Task: estimate the HSE06 + SOC result for electrons in AuIn5S8 (space group F-43m).
Answer: Seebeck coefficient at 900 K (doping 1e+18 per cm³) -230 μV/K, Seebeck coefficient at 900 K (doping 1e+19 per cm³) -182 μV/K and Seebeck coefficient at 900 K (doping 1e+20 per cm³) -66 μV/K

Task: estimate the r2SCAN + SOC result for positive charge carriers (holes) in Ag2GeSe4Sr (space group I222) (remark: The undoped crystal's own electrons and holes change the coefficient by 10 μV/K or more up to 10¹⁹ per cm³ at 600 K and up to 10¹⁹ at 900 K, and the second set's often at heavier doping and lower temperature too. Those values hang on the gap, and on giving electrons and holes the same relaxation time. r2SCAN usually makes a gap too narrow. HSE06 gives these bands a gap of 0.73 eV).
Answer: Seebeck coefficient at 900 K (doping 1e+18 per cm³) 13 μV/K, Seebeck coefficient at 900 K (doping 1e+19 per cm³) 144 μV/K and Seebeck coefficient at 900 K (doping 1e+20 per cm³) 143 μV/K

Q: What does r2SCAN + SOC give for positive charge carriers (holes) in Br3CsHg (space group P3121)?
A: The Seebeck coefficient at 900 K (doping 1e+18 per cm³) is 695 μV/K, the Seebeck coefficient at 900 K (doping 1e+19 per cm³) is 498 μV/K, the Seebeck coefficient at 900 K (doping 1e+20 per cm³) is 300 μV/K and the Seebeck coefficient at 900 K (doping 1e+21 per cm³) is 104 μV/K.

Q: What does r2SCAN + SOC give for CB electrons in BiLaO3 (space group R-3)?
A: The Seebeck coefficient at 900 K (doping 1e+18 per cm³) is -706 μV/K, the Seebeck coefficient at 900 K (doping 1e+19 per cm³) is -508 μV/K, the Seebeck coefficient at 900 K (doping 1e+20 per cm³) is -315 μV/K and the Seebeck coefficient at 900 K (doping 1e+21 per cm³) is -152 μV/K.

Q: What does HSE06 + SOC give for holes in GeSb2Te4 (space group Pbam)?
A: The Seebeck coefficient at 900 K (doping 1e+18 per cm³) is -34 μV/K, the Seebeck coefficient at 900 K (doping 1e+19 per cm³) is 74 μV/K, the Seebeck coefficient at 900 K (doping 1e+20 per cm³) is 255 μV/K and the Seebeck coefficient at 900 K (doping 1e+21 per cm³) is 98 μV/K.

Task: estimate the HSE06 + SOC result for positive charge carriers (holes) in Be2F5Tl (space group C2/c).
Answer: Seebeck coefficient at 900 K (doping 1e+18 per cm³) 843 μV/K, Seebeck coefficient at 900 K (doping 1e+19 per cm³) 644 μV/K, Seebeck coefficient at 900 K (doping 1e+20 per cm³) 446 μV/K and Seebeck coefficient at 900 K (doping 1e+21 per cm³) 245 μV/K

Task: estimate the r2SCAN + SOC result for holes in In4SiS4 (space group Cc) (remark: The undoped crystal's own electrons and holes change the coefficient by 10 μV/K or more up to 10¹⁸ per cm³ at 900 K, and the second set's often at heavier doping and lower temperature too. Those values hang on the gap, and on giving electrons and holes the same relaxation time. r2SCAN usually makes a gap too narrow. HSE06 gives these bands a gap of 1.18 eV).
Answer: Seebeck coefficient at 900 K (doping 1e+18 per cm³) 439 μV/K, Seebeck coefficient at 900 K (doping 1e+19 per cm³) 469 μV/K, Seebeck coefficient at 900 K (doping 1e+20 per cm³) 277 μV/K and Seebeck coefficient at 900 K (doping 1e+21 per cm³) 97 μV/K

Q: What does r2SCAN + SOC give for electrons in ZnCl2 (space group P42/nmc)?
A: The Seebeck coefficient at 900 K (doping 1e+18 per cm³) is -518 μV/K, the Seebeck coefficient at 900 K (doping 1e+19 per cm³) is -321 μV/K and the Seebeck coefficient at 900 K (doping 1e+20 per cm³) is -144 μV/K.

Task: estimate the HSE06 + SOC result for positive charge carriers (holes) in HfSe4Ti (space group P2/m).
Answer: Seebeck coefficient at 900 K (doping 1e+18 per cm³) 74 μV/K, Seebeck coefficient at 900 K (doping 1e+19 per cm³) 122 μV/K, Seebeck coefficient at 900 K (doping 1e+20 per cm³) 178 μV/K and Seebeck coefficient at 900 K (doping 1e+21 per cm³) 74 μV/K

Q: What does r2SCAN + SOC give for CB electrons in CaGeMg (space group Pnma) (remark: The undoped crystal's own electrons and holes change the coefficient by 10 μV/K or more up to 10¹⁸ per cm³ at 300 K, up to 10¹⁹ at 600 K and up to 10²⁰ at 900 K, and the second set's often at heavier doping and lower temperature too. Those values hang on the gap, and on giving electrons and holes the same relaxation time. r2SCAN usually makes a gap too narrow. HSE06 gives these bands a gap of 0.27 eV)?
A: The Seebeck coefficient at 900 K (doping 1e+18 per cm³) is -30 μV/K, the Seebeck coefficient at 900 K (doping 1e+19 per cm³) is -65 μV/K, the Seebeck coefficient at 900 K (doping 1e+20 per cm³) is -232 μV/K and the Seebeck coefficient at 900 K (doping 1e+21 per cm³) is -140 μV/K.

Q: What does r2SCAN + SOC give for electrons in SiC (space group P3m1)?
A: The Seebeck coefficient at 900 K (doping 1e+18 per cm³) is -621 μV/K, the Seebeck coefficient at 900 K (doping 1e+19 per cm³) is -424 μV/K, the Seebeck coefficient at 900 K (doping 1e+20 per cm³) is -231 μV/K and the Seebeck coefficient at 900 K (doping 1e+21 per cm³) is -68 μV/K.

Q: What does r2SCAN + SOC give for holes in Ag2MgGeTe4 (space group I-42m) (remark: The undoped crystal's own electrons and holes change the coefficient by 10 μV/K or more up to 10¹⁸ per cm³ at 300 K, up to 10¹⁹ at 600 K and up to 10²⁰ at 900 K, and the second set's often at heavier doping and lower temperature too. Those values, of which some even have their sign reversed, hang on the gap, and on giving electrons and holes the same relaxation time. r2SCAN usually makes a gap too narrow. HSE06 gives these bands a gap of 0.60 eV)?
A: The Seebeck coefficient at 900 K (doping 1e+18 per cm³) is -25 μV/K, the Seebeck coefficient at 900 K (doping 1e+19 per cm³) is 73 μV/K, the Seebeck coefficient at 900 K (doping 1e+20 per cm³) is 234 μV/K and the Seebeck coefficient at 900 K (doping 1e+21 per cm³) is 117 μV/K.

Task: estimate the r2SCAN + SOC result for positive charge carriers (holes) in Ba3S6ScY (space group R-3c).
Answer: Seebeck coefficient at 900 K (doping 1e+18 per cm³) 821 μV/K, Seebeck coefficient at 900 K (doping 1e+19 per cm³) 622 μV/K, Seebeck coefficient at 900 K (doping 1e+20 per cm³) 424 μV/K and Seebeck coefficient at 900 K (doping 1e+21 per cm³) 230 μV/K

Q: What does HSE06 + SOC give for CB electrons in H6MgSr2 (space group P-3m1)?
A: The Seebeck coefficient at 900 K (doping 1e+18 per cm³) is -688 μV/K, the Seebeck coefficient at 900 K (doping 1e+19 per cm³) is -490 μV/K, the Seebeck coefficient at 900 K (doping 1e+20 per cm³) is -295 μV/K and the Seebeck coefficient at 900 K (doping 1e+21 per cm³) is -120 μV/K.

Q: What does r2SCAN + SOC give for positive charge carriers (holes) in rock-salt CaSe (space group Fm-3m)?
A: The Seebeck coefficient at 900 K (doping 1e+18 per cm³) is 638 μV/K, the Seebeck coefficient at 900 K (doping 1e+19 per cm³) is 441 μV/K, the Seebeck coefficient at 900 K (doping 1e+20 per cm³) is 250 μV/K and the Seebeck coefficient at 900 K (doping 1e+21 per cm³) is 105 μV/K.

Task: estimate the HSE06 + SOC result for CB electrons in As4GeSiZn2 (space group I-4).
Answer: Seebeck coefficient at 900 K (doping 1e+18 per cm³) -565 μV/K, Seebeck coefficient at 900 K (doping 1e+19 per cm³) -372 μV/K, Seebeck coefficient at 900 K (doping 1e+20 per cm³) -206 μV/K and Seebeck coefficient at 900 K (doping 1e+21 per cm³) -103 μV/K